First-principles data

Sn$_3$Cu$_7$Co$_2$ (space group Imm2, orthorhombic) by DFT (PBEsol) → calculated bandgap energy 0.00 eV